Simulation summary

Compound, Symmetry, System, Functional, Remark, Result
HfSnO4, Cmmm, -, GGA-PBEsol, -, bulk modulus 206 GPa
Pd2Ge, I4/mmm, "(101) surface, 13.3 Å film", sX-LDA, -, density of states within about 0.2 eV of the Fermi level 0.286 states/eV per atom
MAX-phase Mo₂GaC, -, "Zn_Ga, 1/8 substitution", AM05, doubtful: it includes the strain energy of another functional's geometry, substitution energy 0.4 eV
ScTiPd2, P4/mmm, "(110) surface, 8.9 Å film", LDA, -, density of states within about 0.2 eV of the Fermi level 1.137 states/eV per atom
(010)-oriented MgCd₂STe₂ surface, #44, slab thickness = 19.9 Å, GGA-PBEsol, -, theoretical band gap 1.3 eV
NbV2, P63/mmc, "Mo substituting for V (6-fold site), 4.17% Mo", GGA-PBEsol, -, density of states within about 0.4 eV of the Fermi level 0.972 states/eV per atom
MgFeSn₂O₆, #146, "Sn_Fe⁰, 40-atom simulation cell", r²SCAN, doubtful, density of states within about 0.4 eV of the Fermi level 0.041 states/eV per atom
Zn4SeTe3, Pmm2, "Ga substituting for Zn (next to 4 Te), 1 in 16", r²SCAN, -, theoretical widest gap near the Fermi level 1.367 eV; theoretical gap between filled and empty levels 0.000 eV
Cu₂Al₃, #164, "Sn_Cu, 1/12 substitution", HSE, doubtful: it includes the strain energy of another functional's geometry, substitution energy 2.8 eV
PdCu, #166, "V_Pd⁰, 32-atom simulation cell", GGA-PBEsol, -, density of states within about 0.4 eV of the Fermi level 0.589 states/eV per atom
(10-10)-oriented MoCo₅ surface, #189, slab thickness = 3.8 Å, HSE, -, density of states within about 0.2 eV of the Fermi level 0.129 states/eV per atom; spin polarisation near the Fermi level -5.47 %; largest spin moment on one atom 2.376 μB
ScAl₂Si₂, #164, -, HSE12, -, density of states within about 0.2 eV of the Fermi level 0.269 states/eV per atom
hexagonal ditungsten trinitride, -, "S_N (3-fold site), 1/24 substitution", r2SCAN+rVV10, -, density of states within about 0.4 eV of the Fermi level 0.315 states/eV per atom
(100)-oriented LaTiAlGe₂ surface, #119, slab thickness = 6.1 Å, GGA-PBEsol, -, density of states within about 0.2 eV of the Fermi level 0.910 states/eV per atom
(101)-oriented Nb₂MoGa₂ surface, #127, slab thickness = 10.9 Å, optB88-vdW, -, work function 4.2 eV
Mg₃ZnAl₃Ge₂, #189, -, vdW-DF-cx, -, density of states within about 0.2 eV of the Fermi level 0.244 states/eV per atom